Computed values

Task: estimate the DFT-PBEsol result for Sr3Cu4As4 (P-3m1).
Answer: mean density of states in a window of roughly ±0.4 eV centred on E_F 0.364 states/eV per atom

Task: estimate the DFT-PBEsol result for a neutral Zr-on-Co antisite (site 1 of 4) in Zr3Co8Ni (Cm) (36-atom cell) (remark: doubtful: it relaxed to a cell whose proportions differ from the given one's by over 8%).
Answer: mean density of states in a window of roughly ±0.4 eV centred on E_F 1.317 states/eV per atom, spin polarization near E_F -30.59 %, M_tot per cell 12.78 μ_B and highest spin magnetic moment among all atomic sites 0.853 μ_B

Task: estimate the DFT-PBEsol result for Ti2TaCo8Al (Pmm2, no. 25).
Answer: mean density of states in a window of roughly ±0.4 eV centred on E_F 1.372 states/eV per atom and highest spin magnetic moment among all atomic sites 0.278 μ_B

Q: What does r2SCAN+D3(BJ) give for La6CN2O3 (C2/m)?
A: The mean density of states in a window of roughly ±0.4 eV centred on E_F is 0.244 states/eV per atom.

Task: estimate the DFT (r2SCAN) result for Sc at the Ga position in D03 Fe3Ga (25% Sc).
Answer: mean density of states in a window of roughly ±0.4 eV centred on E_F 0.615 states/eV per atom, spin polarization near E_F -50.20 %, M_tot per cell 29.74 μ_B and highest spin magnetic moment among all atomic sites 2.795 μ_B

Task: estimate the hybrid DFT (HSE06) result for the neutral H interstitial in cubic potassium copper trifluoride (40-atom cell).
Answer: mean density of states in a window of roughly ±0.4 eV centred on E_F 0.249 states/eV per atom

Task: estimate the DFT (r2SCAN) result for V substituting for Pd in δ-Pd2Al3 (P-3m1) (1 in 18).
Answer: mean density of states in a window of roughly ±0.4 eV centred on E_F 0.256 states/eV per atom, spin polarization near E_F 1.87 %, M_tot per cell 3.475 μ_B and highest spin magnetic moment among all atomic sites 2.499 μ_B

Task: estimate the hybrid DFT (HSE06) result for SrNi3Si2 (P6_3/mmc, no. 194).
Answer: mean density of states in a window of roughly ±0.4 eV centred on E_F 0.326 states/eV per atom

Q: What does DFT (r2SCAN) give for a neutral La monovacancy (site 3 of 3) in SrLa3Au4 (P4/mmm, no. 123) (32-atom cell)?
A: The mean density of states in a window of roughly ±0.4 eV centred on E_F is 0.759 states/eV per atom.

Task: estimate the hybrid DFT (HSE06) result for SrPtZn (P-6m2, no. 187).
Answer: mean density of states in a window of roughly ±0.4 eV centred on E_F 0.340 states/eV per atom

Task: estimate the hybrid DFT (HSE06) result for TaW3Se6Te2 (Pmm2, no. 25).
Answer: mean density of states in a window of roughly ±0.4 eV centred on E_F 0.173 states/eV per atom

Task: estimate the DFT (LDA) result for Ca4RhPd3 (P4/mmm, no. 123).
Answer: mean density of states in a window of roughly ±0.4 eV centred on E_F 0.410 states/eV per atom